When HgFI [P-4m2] is calculated with RPBE+D3, the me* is 0.16 m_0.